Computed values

| formula | system | method | remark | result |
|---|---|---|---|---|
| rhombohedral (R3m) InGaZnO4 in which 6.25% of the Zn is replaced by Al ([Al] = 7.7×10²⁰ cm⁻³) | crystal with separate Ga and Zn layers, neutral dopants in a periodic supercell, undoped r2SCAN lattice parameters, without SOC | TASK on r2SCAN geometries | not checked against measurements | dopant scattering potential for electrons (rms matrix element times cell volume, between states 0.60 Å⁻¹ apart and 1.09 eV from the band edge) 3 eV Å³ |
| ZnO (space group P6_3mc) doped with 5.9×10²⁰ cm⁻³ of Hf replacing 1.39% of the Zn atoms | regularly spaced neutral dopants, constrained to the pristine r2SCAN cell, no SO coupling | DFT (r2SCAN) | not checked against measurements | dopant scattering potential for electrons (rms matrix element times cell volume, between states 0.40 Å⁻¹ apart and 0.54 eV from the band edge) 77 eV Å³ |
| Be-doped ZnO (P63mc, 2.78% of Zn sites substituted, 1.2×10²¹ cm⁻³) | regularly spaced neutral dopants, constrained to the pristine r2SCAN cell, no SO coupling | DFT (r2SCAN) | not checked against measurements | dopant scattering potential for electrons (rms matrix element times cell volume, between states 0.60 Å⁻¹ apart and 1.05 eV from the band edge) 36 eV Å³ |
| 4H-SiC:N (P63mc, 1.56% of C sites, [N] = 7.6×10²⁰ cm⁻³) | neutral dopant in a periodic supercell, quasi-cubic site with 4 Si neighbors, undoped r2SCAN lattice parameters, 3m site symmetry, without SOC | LAK on r2SCAN geometries | not checked against measurements; another form is close in energy, and other methods may prefer it | dopant scattering potential for electrons (rms matrix element times cell volume, between states 1.18 Å⁻¹ apart and 0.00 eV from the band edge) 110 eV Å³ |
| In2O3 (Ia-3) with W on 3.12% of the In sites (9.5×10²⁰ cm⁻³) | periodic array of neutral dopants, site beside 6 O, at the undoped r2SCAN lattice, site symmetry 2, no spin-orbit coupling | LAK on r2SCAN geometries | not checked against measurements; another form is close in energy, and other methods may prefer it | dopant scattering potential for electrons (rms matrix element times cell volume, between states 0.62 Å⁻¹ apart and 1.21 eV from the band edge) 38 eV Å³ |
| rhombohedral (R3m) InGaZnO4 in which 6.25% of the Ga is replaced by Y ([Y] = 7.7×10²⁰ cm⁻³) | crystal with separate Ga and Zn layers, neutral dopants in a periodic supercell, undoped r2SCAN lattice parameters, without SOC | TASK on r2SCAN geometries | not checked against measurements | dopant scattering potential for electrons (rms matrix element times cell volume, between states 0.60 Å⁻¹ apart and 1.09 eV from the band edge) 57 eV Å³ |
| Ga-doped ZnO (P63mc, 6.25% of Zn sites substituted, 2.6×10²¹ cm⁻³) | regularly spaced neutral dopants, constrained to the pristine r2SCAN cell, no SO coupling | DFT (r2SCAN) | not checked against measurements | dopant scattering potential for electrons (rms matrix element times cell volume, between states 0.60 Å⁻¹ apart and 1.05 eV from the band edge) 41 eV Å³ |
| 4H-SiC:Te (P63mc, 0.781% of Si sites, [Te] = 3.8×10²⁰ cm⁻³) | neutral dopant in a periodic supercell, hexagonal site with 4 C neighbors, undoped r2SCAN lattice parameters, 3m site symmetry, without SOC | LAK on r2SCAN geometries | not checked against measurements; another form is close in energy, and other methods may prefer it | dopant scattering potential for electrons (rms matrix element times cell volume, between states 1.18 Å⁻¹ apart and 0.00 eV from the band edge) 50 eV Å³ |
| InGaZnO4 (R3m) with Si on 11.1% of the Zn sites (1.4×10²¹ cm⁻³) | crystal with Ga and Zn in separate layers, periodic array of neutral dopants, at the undoped r2SCAN lattice, no spin-orbit coupling | HSE06 on r2SCAN geometries | not checked against measurements | dopant scattering potential for electrons (rms matrix element times cell volume, between states 0.73 Å⁻¹ apart and 1.51 eV from the band edge) 17 eV Å³ |
| 2H-WS2 (P63/mmc) substitutionally doped with bromine to 5.7×10²⁰ cm⁻³ (1.56% of the sulfur sites) | layered crystal in bulk form, neutral dopant superlattice, r2SCAN+rVV10 cell parameters of the undoped host, SOC excluded | r2SCAN on r2SCAN+rVV10 geometries | not checked against measurements | dopant scattering potential for electrons (rms matrix element times cell volume, between states 1.14 Å⁻¹ apart and 0.01 eV from the band edge) 56 eV Å³ |
| Ge-doped InGaZnO4 (R3m, 25% of Zn sites substituted, 3.1×10²¹ cm⁻³) | crystal with separate Ga and Zn layers, neutral dopants in a periodic supercell, undoped r2SCAN lattice parameters, without SOC | DFT (r2SCAN) | not checked against measurements | dopant scattering potential for electrons (rms matrix element times cell volume, between states 1.12 Å⁻¹ apart and 2.69 eV from the band edge) 58 eV Å³ |
| β-Ga2O3 (C2/m) with Tl on 4.17% of the Ga sites (1.6×10²¹ cm⁻³) | periodic array of neutral dopants, site beside 6 O, at the undoped r2SCAN lattice, site symmetry m, no spin-orbit coupling | DFT (r2SCAN) | not checked against measurements | dopant scattering potential for electrons (rms matrix element times cell volume, between states 0.67 Å⁻¹ apart and 1.21 eV from the band edge) 120 eV Å³ |
| F-43m GaAs host with bismuth incorporated at 3.12% of the arsenic lattice positions (6.9×10²⁰ cm⁻³) | regularly spaced neutral dopants, constrained to the pristine r2SCAN cell, no SO coupling | TASK on r2SCAN geometries | not checked against measurements | dopant scattering potential for electrons (rms matrix element times cell volume, between states 0.96 Å⁻¹ apart and 0.42 eV from the band edge) 55 eV Å³ |
| SiGe (F-43m) with Pb on 3.12% of the Ge sites (7.3×10²⁰ cm⁻³) | ordered alloy, periodic array of neutral dopants, at the undoped r2SCAN lattice, no spin-orbit coupling | LAK on r2SCAN geometries | not checked against measurements | dopant scattering potential for electrons (rms matrix element times cell volume, between states 0.57 Å⁻¹ apart and 0.04 eV from the band edge) 4 eV Å³ |
| 2H-MoSe2 (P63/mmc) with Br on 1.56% of the Se sites (5.0×10²⁰ cm⁻³) | bulk layered crystal, periodic array of neutral dopants, at the undoped r2SCAN+rVV10 lattice, no spin-orbit coupling | LAK on r2SCAN+rVV10 geometries | not checked against measurements | dopant scattering potential for electrons (rms matrix element times cell volume, between states 1.10 Å⁻¹ apart and 0.02 eV from the band edge) 49 eV Å³ |
| SnO2:Sb (P42/mnm, 3.12% of Sn sites, [Sb] = 8.6×10²⁰ cm⁻³) | regularly spaced neutral dopants, constrained to the pristine r2SCAN cell, no SO coupling | DFT (r2SCAN) | not checked against measurements | dopant scattering potential for electrons (rms matrix element times cell volume, between states 0.66 Å⁻¹ apart and 1.28 eV from the band edge) 110 eV Å³ |